formula	space group	case	functional	result
B-type Gd2Si2O7	-	-	r2SCAN	elastic constant (C45) 10.0 GPa; elastic constant (C46) 5.2 GPa; elastic constant (C56) -2.9 GPa
CuPtCa2	P21/m	-	r2SCAN	states at the Fermi level per eV per atom of its element (Ca 3d) 0.24; states at the Fermi level per eV per atom of its element (Pt 5d) 0.11; states at the Fermi level per eV per atom of its element (Cu 3d) 0.048
In3Pt2Zr3	P-62m	-	r2SCAN	elastic constant (C11) 205 GPa; elastic constant (C12) 96.1 GPa; elastic constant (C13) 103 GPa; elastic constant (C33) 151 GPa; elastic constant (C44) 71.4 GPa
Ni4CaP2	R-3m	-	r2SCAN	site moments (P) 0.05 μB
Zr2ULi2Se6	C2/m	-	r2SCAN	mean Bader basin volume (Li) 4.0 Å³; mean Bader basin volume (U) 21.1 Å³; mean Bader basin volume (Zr) 14.2 Å³; mean Bader basin volume (Se) 33.6 Å³
Sn3Pd2Sr3	Cmcm	-	r2SCAN	states at the Fermi level per eV per atom of its element (Sr 4d) 0.59; states at the Fermi level per eV per atom of its element (Pd 4d) 0.37; states at the Fermi level per eV per atom of its element (Sn 5s) 0.046; states at the Fermi level per eV per atom of its element (Sn 5p) 0.98
CoRu2Al3	P4/mmm	-	r2SCAN	shear modulus 117 GPa; Young's modulus 293 GPa; Poisson ratio 0.25; density 7.44 g/cm³; hydrostatic bulk modulus 198 GPa; universal anisotropy index 0.21
CuNi7Fe4	P-1	-	r2SCAN	mean Bader charge (Fe) 0.37 e; mean Bader charge (Ni) -0.20 e; mean Bader charge (Cu) -0.04 e
C14H14Mn2N2O16P2	P-1	-	HSE06	calculated band gap 1.99 eV
BaRuF6	P-1	99Ru Mössbauer spectrum	r2SCAN	isomer shift against Ru metal (Ru) -0.32 mm/s; quadrupole coupling (Ru) 1.80 mm/s; field gradient Vzz (Ru) 23.3 ×10²¹ V/m²; field gradient's asymmetry (Ru) 0.26
Sn2Pd6Te	P-62m	-	r2SCAN	field gradient Vzz (Sn) 17.9 ×10²¹ V/m²; field gradient's asymmetry (Sn) 0.00; field gradient Vzz (Te) 4.95 ×10²¹ V/m²; field gradient's asymmetry (Te) 0.00
RbSr2CoO4	Cmcm	-	r2SCAN+U	nearest neighbours (Co–O) 1.80 Å; nearest neighbours (Sr–O) 2.46 Å; nearest neighbours (Rb–O) 3.06 Å